compound  space group  system  theory  remark  result  measured
L10 NiFe  P4/mmm  (110) surface, 10.5 Å film  GGA-PBEsol  -  mean distance to the nearest neighbour 2.448 Å; distance between the film's outermost nuclei 8.716 Å; shortest distance between two atoms 2.427 Å  -
Ge2Sb2Te5 (GST-225)  Cm, No. 8  (010) face, d_slab = 12.2 Å  r2SCAN+rVV10  doubtful: it includes the strain energy of another functional's geometry  surface energy 0.27 J/m2  -
rhombohedral indium sesquioxide  -  (0001) face, d_slab = 7.4 Å  PBE0@PBE  -  electron affinity 4.62 eV  In2O3 (Ia-3): electron affinity 4.5 eV
ordered AlP0.5As0.5  P3m1, No. 156  neutral As vacancy (site 2 of 3), supercell of 48 atoms  DFT-LDA  doubtful: the moment doesn't fit the electron count, so bands are partly filled on this k-mesh  calculated widest gap near the Fermi level 0.416 eV; calculated gap between filled and empty levels 0.000 eV  -
InAlN2  I-42d  (110) surface, 8.4 Å film  GGA-PBEsol  -  ionization energy 5.30 eV  -
Mg2SnSiN4  I-4, No. 82  S substitutional on N, 25% S doping  GGA-PBE  -  calculated widest gap near the Fermi level 0.726 eV; calculated gap between filled and empty levels 0.000 eV  -
In4NPAs2  R3m  -  GGA-PBEsol  -  density of states within about 0.2 eV of the Fermi level 0.092 states/eV per atom  -
PbGe  F-43m  (110) surface, 18.2 Å film  AM05  -  density of states within about 0.2 eV of the Fermi level 0.220 states/eV per atom  -
Cd5HgSe3Te3  Cm  (010) surface, 13.4 Å film  GGA-PBE  -  electron affinity 4.38 eV  -
B2 MgLa  Pm-3m, No. 221  (110) face, d_slab = 14.0 Å  r²SCAN  -  density of states within about 0.2 eV of the Fermi level 1.014 states/eV per atom  -
Ga2NAs  P3m1  (11-20) surface, 7.3 Å film  GGA-PBE  -  surface energy 0.03 J/m2  -
RuPd  P4/mmm, No. 123  -  PET-OMAD-S (machine-learned potential)  -  elastic Debye temperature 443.3 K  -
Cr2TiS4  C2/m  (001) surface, 15.8 Å film  r²SCAN  doubtful: it includes the strain energy of another functional's geometry  surface energy 1.25 J/m2  -
zinc-blende cadmium(II) sulfide  -  (110) face, d_slab = 6.2 Å  GGA-PBEsol  -  mean distance to the nearest neighbour 2.474 Å; distance between the film's outermost nuclei 4.409 Å; shortest distance between two atoms 2.451 Å  -
InGa4P3As2  R3m  (11-20) surface, 4.0 Å film  MACE-MPA-0 (machine-learned potential)  -  surface energy 0.54 J/m2  -
SnSi5C6  P3m1, No. 156  -  HSE03  -  calculated widest gap near the Fermi level 1.314 eV; calculated gap between filled and empty levels 1.314 eV  -
LiCu2Cd  P63/mmc  -  GGA-PBEsol  -  formation energy 0.00 eV/atom  -
ordered Sc0.5Al0.5N  P4/mmm, No. 123  (110) face, d_slab = 6.5 Å  rev-vdW-DF2  doubtful: it includes the strain energy of another functional's geometry  surface energy 1.32 J/m2  -
TiVGe2Si2  F222, No. 22  -  GGA-PBEsol  doubtful: it includes the strain energy of another functional's geometry  formation energy -0.47 eV/atom  -
CsPbBrCl2 perovskite  P4/mmm, No. 123  -  PET-MAD-S 1.6+D3(BJ) (machine-learned potential)  -  volume 37.7 Å³/atom  -
MoSeTe  P-6m2  neutral Te interstitial, 24-atom cell, from the pure elements  rev-vdW-DF2  doubtful: it includes the strain energy of another functional's geometry  formation energy 5.07 eV  -
HfZr2S6  -  2D sheet  r²SCAN  -  calculated widest gap near the Fermi level 1.438 eV; calculated gap between filled and empty levels 1.438 eV  -
BiSb (bismuth antimonide)  R3m, No. 160  (11-20) face, d_slab = 9.0 Å  GGA-PBE  -  electron affinity 4.21 eV  -
Cu2SnS3  Cc  -  revTPSS  doubtful: the k-points may have missed a band edge, or a crossing of bands  calculated gap between filled and empty levels 0.064 eV  -